DFT results

Calculations on zirconia (ZrO2) [Pca2_1, orthorhombic] (polar orthorhombic structure with a > c > b, pulled along [001], all other stress components relaxed to zero) with RPBE (remark: not checked against measurements; the functionals may not fail in the same way; the crystal gives way abruptly) yield a critical engineering strain εc at peak tensile stress of 4.4 %.